First-principles data

[HSE06] monoclinic HfO₂ (P2₁/c, monoclinic), Sn_Hf–N_O, charge +2, spin 1/2, on the O site with 3 Hf at a mean 2.08 Å, about C1 symmetry, nucleus: N with 1 O at 1.39 Å and 2 Hf at 2.14 to 2.24 Å, part of the defect and with the most spin: isotropic part of the nitrogen-14 hyperfine tensor = 33.4 MHz, axial part b of the ¹⁴N hyperfine interaction (A∥ = a_iso + 2b) = 40.4 MHz, C_Q(¹⁴N) = -7.15 MHz, η_EFG = 0.51, ∫(ρ↑ − ρ↓) dV over the atom's Voronoi cell = 0.784 electrons, s-orbital spin population in the atom's PAW sphere = 0.022 electrons
[r²SCAN+rVV10] MgCp2 adsorbed on fluorinated rutile SnO2(110), with 4.7 terminal F and 4.7 bridging F per nm², intact molecule, surface coverage 0.78 nm^-2 (remark: partly dissociated, with a bond stretched by over 18%; the gap nearly closes, so it's sensitive to the cell and method; at best metastable, as a reacted form is lower in r2SCAN+rVV10): shortest Mg(adsorbate)-F(surface) bond length = 1.95 Å, largest Mg-C bond length change upon adsorption = 1.517 Å, largest-magnitude change in C-C bond length on adsorption (signed) = -0.053 Å
[HISS] a Ga dangling bond (backed by three N) with added OH near the interface of SiO2 on the polar faces of GaN, 0.6 Å into the GaN from interface 1, the Ga face, (0001), of GaN against SiO2 (remark: one site in one model; shallow levels aren't counted; a lower structure may be missing; the passivant also bonds to other atoms; its depth differs with its charge): stable charge state at the VBM of GaN = 2 e, thermodynamically stable charge state at E_F = E_CBM in GaN = 0.00 e
[HSE06] an O vacancy near the interface of HfO2/SiO2 on Si(001), 0.1 Å into the amorphous HfO2 from interface 3, the second interface of SiO2 with HfO2, at a site bonded to 2 Hf + 1 Si (remark: one site in one model): M_tot (spin) for charge state +1 = 1 Bohr magnetons, shortest Hf···Hf separation across the vacancy, charge state +1 = 3.38 Å, Hirshfeld spin population of the most spin-polarized atom, Si, charge state +1 = 0.57 Bohr magnetons